First-principles data

* monoclinic C₈H₁₂N₂O₄S₂Zn (P2₁, no. 4): r2SCAN+rVV10 dNN(N–H) 1.02 Å, dNN(H–C) 1.09 Å, dNN(C–O) 1.24 Å, dNN(C–S) 1.80 Å, dNN(Zn–O) 2.00 Å
* trigonal thallium copper platinum chloride TlCuPtCl₆ (P312, no. 149): r2SCAN+rVV10 dNN(Pt–Cl) 2.34 Å, dNN(Cu–Cl) 2.49 Å, dNN(Tl–Cl) 3.11 Å
* triclinic C₂₁H₁₅BrO (P1̄, no. 2): r2SCAN+rVV10 dNN(C–H) 1.08 Å, C–C nearest-neighbor distance 1.34 Å, dNN(C–O) 1.36 Å, dNN(C–Br) 1.90 Å
* MgZn2Br6·6H2O (Immm): r2SCAN+rVV10 dNN(O–H) 0.97 Å, dNN(Mg–O) 2.05 Å, dNN(H–Br) 2.37 Å, dNN(Zn–Br) 2.39 Å
* BaSrPbO4 (Cmcm): r²SCAN dNN(Pb–O) 2.13 Å, dNN(Sr–O) 2.43 Å, dNN(Ba–O) 2.48 Å
* tetragonal strontium lanthanum boride SrLaB₁₂ (P4/mmm, no. 123): r²SCAN B–B nearest-neighbor distance 1.67 Å, dNN(La–B) 3.06 Å, dNN(Sr–B) 3.06 Å
* cubic copper(I) hexafluorophosphate (Fm3̄m, no. 225): r²SCAN dNN(P–F) 1.62 Å, dNN(Cu–F) 2.21 Å
* tetragonal Ti₂CrCo intermetallic (P4/mmm, no. 123): r²SCAN dNN(Ti–Co) 2.61 Å, dNN(Ti–Cr) 2.61 Å
* tetragonal Mn₂NiPd₅ intermetallic (I4/mmm, no. 139): r²SCAN dNN(Mn–Pd) 2.71 Å, dNN(Ni–Pd) 2.71 Å, Pd–Pd nearest-neighbor distance 2.71 Å
* triclinic C₂₄H₃₂Lu₂O₂₂ (P1̄, no. 2): r2SCAN+rVV10 dNN(H–O) 0.97 Å, dNN(H–C) 1.08 Å, dNN(C–O) 1.25 Å, C–C nearest-neighbor distance 1.38 Å, dNN(Lu–O) 2.19 Å
* monoclinic potassium praseodymium promethium oxide K₃PrPm₂O₆ (C2/m, no. 12): r²SCAN dNN(Pm–O) 2.40 Å, dNN(Pr–O) 2.43 Å, dNN(K–O) 2.81 Å
* Ba2DySbO6 (Fm-3m): r²SCAN dNN(Sb–O) 1.99 Å, dNN(Dy–O) 2.23 Å, dNN(Ba–O) 2.98 Å
* orthorhombic SmFe₂Ga₈ intermetallic (Pbam, no. 55): r²SCAN dNN(Fe–Ga) 2.33 Å, Ga–Ga nearest-neighbor distance 2.60 Å, dNN(Sm–Ga) 3.07 Å
* tetragonal Ta₄Ru₅Sn intermetallic (P4/mmm, no. 123): r²SCAN dNN(Ta–Ru) 2.73 Å, dNN(Ru–Sn) 2.78 Å
* monoclinic sodium protactinium uranium telluride Na₃PaU₂Te₆ (C2/m, no. 12): r2SCAN+rVV10 dNN(Pa–Te) 3.13 Å, dNN(U–Te) 3.15 Å, dNN(Na–Te) 3.19 Å
* hexagonal titanium mercury gallium nitride Ti₄HgGaN₂ (P6̄m2, no. 187): r²SCAN dNN(Ti–N) 2.07 Å, dNN(Ti–Ga) 2.77 Å, dNN(Ti–Hg) 2.94 Å
* triclinic WTe₃SeBr (P1̄, no. 2): r2SCAN+rVV10 dNN(W–Se) 2.57 Å, dNN(Te–Se) 2.68 Å, Te–Te nearest-neighbor distance 2.68 Å, dNN(Te–Br) 2.83 Å
* orthorhombic CeYbPo₃ (Cmcm, no. 63): r2SCAN+rVV10 dNN(Yb–Po) 3.04 Å, dNN(Ce–Po) 3.23 Å
* tetragonal Ta₄Nb₄Pd intermetallic (I4/mmm, no. 139): r²SCAN dNN(Ta–Nb) 2.83 Å, dNN(Ta–Pd) 2.84 Å
* tetragonal lanthanum rhodium platinum arsenide La₂Rh₄PtAs₃ (P4̄m2, no. 115): r²SCAN dNN(Rh–As) 2.36 Å, dNN(Rh–Pt) 2.74 Å, dNN(La–Rh) 2.99 Å
* cubic rubidium calcium nickel fluoride Rb₂CaNiF₆ (Fm3̄m, no. 225): r2SCAN+U dNN(Ni–F) 2.02 Å, dNN(Ca–F) 2.23 Å, dNN(Rb–F) 3.01 Å
* cubic rubidium cadmium nickel fluoride Rb₂CdNiF₆ (Fm3̄m, no. 225): r2SCAN+U dNN(Ni–F) 2.02 Å, dNN(Cd–F) 2.22 Å, dNN(Rb–F) 3.00 Å
* monoclinic Y₃Pd₂Ga₄ intermetallic (C2/m, no. 12): r²SCAN dNN(Pd–Ga) 2.57 Å, dNN(Y–Ga) 2.96 Å, dNN(Y–Pd) 2.97 Å
* tetragonal Rh₅Pt₄ intermetallic (I4/mmm, no. 139): r²SCAN dNN(Rh–Pt) 2.69 Å, Rh–Rh nearest-neighbor distance 2.69 Å